Calculated properties

## TaMoCo6 [Amm2]
DFT-PBE results
lattice constant a: 4.117 Å
lattice constant b: 5.133 Å
lattice constant c: 8.890 Å
density: 11.15 g/cm³
mean distance to the nearest neighbour: 2.489 Å
mean distance from Mo to its 12 nearest neighbours: 2.564 Å